Simulation summary

Task: estimate the HSE06 hybrid DFT result for a (10-10) film of Y3PtIn3Sn2 (about 13 Å thick (on the ordered crystal's own axes), with Si for the outermost Sn).
Answer: calculated bandgap 0.00 eV

Task: estimate the mBEEF result for CoGe₂Nd (Cmcm).
Answer: calculated bandgap 0.00 eV

Task: estimate the HSE06 hybrid DFT result for As₃GaIn₃P (Cm).
Answer: calculated bandgap 0.61 eV

Q: What does HSE06 hybrid DFT give for Sr3TiSnO7 (I4mm)?
A: The calculated bandgap is 3.47 eV.

Task: estimate the optB88-vdW result for the (100) CaGa₃Rh surface (I4mm) (film thickness 10.5 Å).
Answer: calculated bandgap 0.00 eV

Task: estimate the HSE06 hybrid DFT result for the (001) Co₄Ge₄Sn₂Y surface (I4̄2m) (film thickness 12.5 Å).
Answer: calculated bandgap 0.00 eV

Q: What does HSE06 hybrid DFT give for the (001) rock-salt PoSr surface (film thickness 6.8 Å)?
A: The calculated bandgap is 2.66 eV.

Task: estimate the HSEsol result for a sheet of AcFBrI (R3m) (3 layers).
Answer: calculated bandgap 4.31 eV

Q: What does PBEsol+DMFT give for the (101̄0) Ga₂MnNi₃ surface (P3̄m1) (film thickness 3.5 Å)?
A: The calculated bandgap is 0.00 eV.

Q: What does HSE06 hybrid DFT give for Co₄Ga₃Ge (P4/mmm)?
A: The calculated bandgap is 0.00 eV.

Q: What does HSE06 hybrid DFT give for the (10-10) surface of Be3ZnCd2Se3Te3 (P31m) (6.1 Å film)?
A: The calculated bandgap is 2.92 eV.

Task: estimate the HSEsol result for Cu₂InPd₈ (C2/m).
Answer: calculated bandgap 0.00 eV